Calculated properties

TiSn3S6Te2 in P3m1, No. 156, neutral Te_i, 36-atom host supercell by r2SCAN+D3(BJ) (remark: doubtful: the cells may differ in a second way, such as a distortion that only some of them made, so their differences needn't come from the stated change) => maximum host-atom displacement 1.283 Å
Rb2KYF6 (rubidium potassium yttrium fluoride) in P2_1/c, No. 14, neutral K_i, 40-atom host supercell by GGA-PBEsol => maximum host-atom displacement 1.395 Å
Hf4CuSi in P4/mcc, neutral O interstitial, 24-atom cell by r2SCAN meta-GGA => maximum host-atom displacement 0.175 Å
Mg3Ga2SnO8 (magnesium gallium tin oxide) in Cm, No. 8, neutral Sn_i, 28-atom host supercell by HSE06 hybrid DFT => maximum host-atom displacement 1.279 Å
Ba8IrO2 (barium iridium oxide) in P-1, No. 2, neutral O_i, 33-atom host supercell by r2SCAN meta-GGA => maximum host-atom displacement 0.670 Å
InGa5Al2N8 (indium gallium aluminum nitride) in C222, No. 21, neutral In_i, 32-atom host supercell by r2SCAN meta-GGA => maximum host-atom displacement 1.374 Å
InCrGaF6 (indium chromium gallium fluoride) in C2, No. 5, neutral In_i, 27-atom host supercell by HSE06 hybrid DFT => maximum host-atom displacement 1.697 Å
LuCu2O4 in I41/a, neutral F interstitial, 28-atom cell by r2SCAN meta-GGA => maximum host-atom displacement 1.043 Å
CrPt4PdP in P4/mmm, neutral P interstitial, 28-atom cell by GGA-PBEsol => maximum host-atom displacement 0.279 Å
Ag5BiTe6 (silver bismuth telluride) in C2/m, No. 12, neutral Te_i, 36-atom host supercell by r2SCAN meta-GGA => maximum host-atom displacement 3.026 Å
Sr2H2BrI in P4mm, No. 99, neutral Br_i, 24-atom host supercell by r2SCAN meta-GGA => maximum host-atom displacement 3.087 Å
Ca2Cu2AsSb in P-6m2, No. 187, neutral H_i, 24-atom host supercell by r2SCAN meta-GGA => maximum host-atom displacement 0.276 Å
Mg-Ni-Al compound MgNi2Al in Fm-3m, No. 225, neutral C_i, 32-atom host supercell by r2SCAN meta-GGA => maximum host-atom displacement 0.288 Å
Ba3MgTaNbO9 in P3m1, No. 156, neutral Nb_i, 30-atom host supercell by r2SCAN meta-GGA => maximum host-atom displacement 0.670 Å
Au-Cu-Sn compound AuCu6Sn5 in P-6m2, No. 187, neutral Sn_i, 36-atom host supercell by r2SCAN meta-GGA => maximum host-atom displacement 2.513 Å
TiHf2NbC4 in P2/m, neutral H interstitial, 32-atom cell by r2SCAN meta-GGA => maximum host-atom displacement 0.128 Å
Cs2BaSn2Te4 (cesium barium tin telluride) in C2/m, No. 12, neutral Sn_Te (7-fold site), 27-atom host supercell by HSE06 hybrid DFT => maximum host-atom displacement 0.115 Å
SrAg3Se3 (strontium silver selenide) in R-3, No. 148, neutral B_i, 28-atom host supercell by r2SCAN meta-GGA => maximum host-atom displacement 0.852 Å
Sb2Se in P-3m1, No. 164, neutral Se_i, 36-atom host supercell by r2SCAN+D3(BJ) => maximum host-atom displacement 1.061 Å
ordered Mg0.5Zn0.5Ga3 in P4/mmm, No. 123, neutral H_i, 32-atom host supercell by GGA-PBEsol => maximum host-atom displacement 0.273 Å
FrRbSb3 (francium rubidium antimonide) in Fmmm, No. 69, neutral Rb_Fr, 30-atom host supercell by HSE06 hybrid DFT => maximum host-atom displacement 0.079 Å
ScHf3N2 (scandium hafnium nitride) in P-3m1, No. 164, neutral N_i, 36-atom host supercell by r2SCAN meta-GGA => maximum host-atom displacement 0.124 Å
Al2NP in Pmn2_1, No. 31, neutral H_i, 32-atom host supercell by r2SCAN meta-GGA => maximum host-atom displacement 0.226 Å
Pb5SnS5Te in P3m1, neutral Li interstitial, 36-atom cell by r2SCAN+rVV10 => maximum host-atom displacement 0.209 Å
Sr4Au5Ge3 (strontium gold germanide) in Cm, No. 8, neutral He_i, 36-atom host supercell by r2SCAN meta-GGA => maximum host-atom displacement 0.595 Å
Y-In-Sn compound Y2In5Sn in Pbam, No. 55, neutral O_i, 32-atom host supercell by r2SCAN meta-GGA => maximum host-atom displacement 0.326 Å
Zr-Rh-Co compound Zr4RhCo in I422, No. 97, neutral H_i, 24-atom host supercell by r2SCAN meta-GGA => maximum host-atom displacement 0.092 Å
Cs2Lu2Bi2S (cesium lutetium bismuth sulfide) in I4/mmm, No. 139, neutral V_Lu, 35-atom host supercell by r2SCAN meta-GGA => maximum host-atom displacement 0.468 Å
ordered ZnSe0.25Te0.75 in P-43m, No. 215, neutral Te_i, 32-atom host supercell by r2SCAN meta-GGA => maximum host-atom displacement 1.377 Å
Ga7N2P2As3 in P1, No. 1, neutral V_Ga (site 4 of 7), 28-atom host supercell by r2SCAN meta-GGA => maximum host-atom displacement 0.981 Å
In5Te2SeS2 in C2/m, No. 12, neutral S_i, 30-atom host supercell by r2SCAN meta-GGA => maximum host-atom displacement 0.742 Å
RbScHgBr6 in P312, neutral Br vacancy, 27-atom cell by r2SCAN meta-GGA => maximum host-atom displacement 1.566 Å